First-principles data

compound  symmetry  system  functional  remark  result
YIn3S6  P21/m  S vacancy, site 2e at 0.1 0.25 0.45, in the growth that favours it most  r2SCAN with HSE06 band edges  further charges may be stable  midgap formation energy 0.41 eV
GeO2  P42/mnm  Hf migration by the interstitial mechanism, rutile, charge +4  r²SCAN  In r2SCAN a form with the displaced host atom further from the guest, or the host further rearranged, lies up to 0.7 eV below the lowest compact form  E$_{m}$ along [0 0 1] 1.89 eV; upper limit of the migration energy for three-dimensional diffusion 1.97 eV
low-temperature tetragonal La$_{2}$NiO$_{4}$(001) surface  -  terminated by 2 O, with 2 La beneath  r2SCAN+U  -  outward relaxation of surface O atoms relative to the slab center -0.02 angstrom
scheelite-type SrMoO$_{4}$(101) surface  -  O-terminated, with O, Mo and O beneath, from the bulk band edges  HSE  -  VBM depth below vacuum 9.97 eV
ZnSnSbAs  Cc  Sn on Zn's site, in the growth that favours it most  r2SCAN+rVV10 with HSE06 band edges  further charges may be stable  energy of formation for net charge +2 with the electron chemical potential at the VBM 0.45 eV; energy of formation for net charge +1 with the electron chemical potential at the VBM 0.95 eV; energy of formation for net charge 0 with the electron chemical potential at the VBM 1.46 eV
Ba$_{2}$BiInS$_{5}$  Cmc2$_{1}$  F$_\text{S}$ defect, on the 4a site, fractional coordinates 0, 0.5, 0.91  r2SCAN+rVV10 with HSE06 band edges  -  (+1/-1) level relative to the valence band maximum 1.80 eV; (+1/-1) level's depth below the conduction band minimum 0.47 eV
Sr$_{2}$Pt$_{4}$Al$_{3}$Sn(001) surface  P$\bar{4}$m2  Al-terminated, with 2 Pt beneath  r²SCAN  -  WF 4.34 eV
W$_{3}$Se$_{4}$S$_{2}$  P$\bar{6}$m2  H$_\text{i}$ defect  r2SCAN+rVV10 with HSE06 band edges  further charges may be stable; The perfect crystal gains by a distortion that a defect or a carrier set off in another calculation, so it is probably unstable at 0 K, and these numbers are for the undistorted form  (+1/-1) level relative to the valence band maximum 0.97 eV; (+1/-1) level's depth below the conduction band minimum 0.10 eV
chalcopyrite ZnSiAs2  I-42d  Cr on Zn's site  r2SCAN with HSE06 band edges  -  E$_{ZPL}$ (hole capture, initial charge -1) 1.06 eV; lattice reorganization energy λ (h⁺ capture, initial q = -1) 0.11 eV; mean phonon energy E$_{ph}$ for capture of a hole by the -1 charge state 27 meV; S (Huang–Rhys, lower bound) for h⁺ capture at q = -1 4.1; classical barrier for nonradiative hole capture in charge state -1 2.03 eV; luminescence peak if a centre of charge -1 captures a hole radiatively 0.95 eV
LaNi$_{2}$AsN  Cmcm  neutral V$_\text{As}$ defect, As-rich chemical potentials  r²SCAN  -  E$_{f}$ (unrelaxed) 3.41 eV; change in net magnetisation 0.0 μB
Ru$_{4}$Al$_{3}$B$_{2}$  P4/mmm  B vacancy migration, path: the easiest  r2SCAN on a learned potential's paths  -  barrier height for migration 2.26 eV
rutile NbO$_{2}$(001) surface  -  terminated by a half-occupied layer of NbO$_{2}$, with NbO$_{2}$ beneath  r²SCAN  -  outward relaxation of surface Nb atoms relative to the slab center -0.26 angstrom; outward relaxation of surface O atoms relative to the slab center 0.01 angstrom